CaSb2Te4 in R-3m by r2SCAN and r2SCAN+rVV10 => electronic permittivity 17.2, ionic permittivity 35.1, refractive index 4.14, birefringence 0.903, reflectance below the gap 0.373, electronic polarisability 46.4 Å³ per formula unit
cubic CsK2Sb by r2SCAN and r2SCAN+rVV10 => electronic permittivity 6.10, ionic permittivity 7.18, refractive index 2.47, birefringence 0.000, reflectance below the gap 0.179, electronic polarisability 23.5 Å³ per formula unit [observed: refractive index = 0.717 (at 206 nm)]
Bi2MgPtO6 in P21/c by HSE06 => electronic permittivity 6.00, refractive index 2.45, birefringence 0.252, reflectance below the gap 0.177, electronic polarisability 18.8 Å³ per formula unit
ZnAlAsS in R3m by HSE06 => electronic permittivity 6.55, refractive index 2.56, birefringence 0.026, reflectance below the gap 0.192, electronic polarisability 13.2 Å³ per formula unit